First-principles data

According to r2SCAN+rVV10//rev-vdW-DF2, the reaction NHN* → NH* + N* on Rh(111) (remark: not checked against measurements; the slab's lower magnetic state isn't used) has a ΔE_rxn (species adsorbed separately) of -1.68 eV.

At the HSE06-D3(BJ)//r2SCAN+rVV10 level, the etch step *HfBr2 + HBr(g) → *HfBr2-Br + H (on 1 O) (HBr splitting its H-Br bond; once the site has reacted with 2 HBr) on bare amorphous HfO2 (1.19 nm² cell) (remark: not checked against measurements; one patch of a glass that a learned potential made; other bonds change too; the product isn't quite the equation's) shows an energy of the product relative to the separated reactants of -1.97 eV.

At the rev-vdW-DF2 level, bond scission in Ta(CH3O)3N* to give Ta(CH3O)2N* and CH3O* on the N-terminated ε-TaN(10-11) slab (remark: this method puts whole depositions too far uphill) shows a ΔE_rxn (species adsorbed separately) of -0.74 eV.

At the optB88-vdW//r2SCAN+rVV10 level, the reaction Mo(cht)(CO)3 → Mo(cht)(CO)3* (between the inhibitors; Mo(cht)(CO)3 = tricarbonyl(cycloheptatriene)molybdenum) at a full inhibitor layer of ethanol (bound by EtOH → C2H5O* + ½ H2; 5.9 per nm²) on clean Mo(110) (surface cell area 1.54 nm²) (remark: not checked against measurements; the inhibitors move aside, over an unknown barrier) shows a reaction energy from the separated reactants to the adsorbed products of -2.04 eV.

According to ωB97M-V//r2SCAN+rVV10, the reaction O-H* + Mo(NtBu)2(NMe2)2 → O-Mo(NtBu)(NHtBu)(NMe2)2* (Mo(NtBu)2(NMe2)2 = bis(tert-butylimido)bis(dimethylamido)molybdenum) on non-crystalline SiO2 with 4.1 surface OH groups per square nanometer (surface cell area 1.45 nm²) (remark: not checked against measurements; one patch of a glass that a learned potential made; the reference surface relaxed to a lower form; the slab has a lower form) has a reaction energy from the separated reactants to the adsorbed products of -1.70 eV.

According to r2SCAN+rVV10//rev-vdW-DF2, the formation of Si(CH3)(OC(CH3)(CHC(CH3)(O)))* and CH3* from Si(CH3)2(OC(CH3)(CHC(CH3)(O)))* on the Ru(0001) slab (remark: not checked against measurements) has a ΔE_rxn (species adsorbed separately) of -0.48 eV.

At the optB88-vdW//rev-vdW-DF2 level, the reaction Ru(cyclo[C(CHCH3)CHCHCHCH])* → Ru* + cyclo[C(CHCH3)CHCHCHCH]* on Al-terminated RuAl(100) precovered with 7.4 Al per nm² (supercell area of 1.07 nm²) (remark: this method puts whole depositions too far uphill; an adsorbed state may be short-lived) shows a ΔE_rxn (species adsorbed separately) of 0.92 eV.

According to r2SCAN+rVV10//rev-vdW-DF2, the reaction SiO* → O* + Si* on Al-terminated γ-TiAl(110) (remark: not checked against measurements; the slab's lower magnetic state isn't used) has a ΔE_rxn (species adsorbed separately) of -0.70 eV.

At the optB88-vdW//rev-vdW-DF2 level, hydrogen abstraction from NH3* by iPr-amd* yielding NH2* and HiPr-amd* on the (0001) surface of cobalt (HiPr-amd: N,N'-diisopropylacetamidine, iPr-amd: N,N'-diisopropylacetamidinate) (remark: not checked against measurements) shows a ΔE_rxn (species adsorbed separately) of 0.34 eV.

At the r2SCAN on r2SCAN+rVV10 geometries level, the reaction Si-O + H2O → Si-OH + H-O of one molecule with one Si-O bond in ZrSiO4 (amorphous) (for a representative 1.64 Å bond between the Si under attack (bound to 4 O) and the leaving-group O (bound to 1 Si and 2 Zr, at 113° and 132° to the bond)) (remark: the same calculation in r2SCAN+rVV10 missed its lab check on reaction energies; a learned potential made the glass; other bonds change too; the search is unsure in glasses with a metal) shows a reaction energy relative to the gas-phase molecule and the pristine glass (negative = exothermic) of 0.38 eV.

According to r2SCAN+rVV10//rev-vdW-DF2, CHC(O)CH2O* dissociation to CH2C(CH)O* + O* at the (111) surface of copper (remark: not checked against measurements) has a ΔE_rxn (species adsorbed separately) of 0.40 eV.

At the rev-vdW-DF2 level, the reaction cyclo[CH(SiCl3)CHCHCHCH]* → (Cp)* + SiCl3* on Ni/Si-terminated NiSi(010) (axes b < a < c) (remark: not checked against measurements) shows a ΔE_rxn (species adsorbed separately) of -0.43 eV.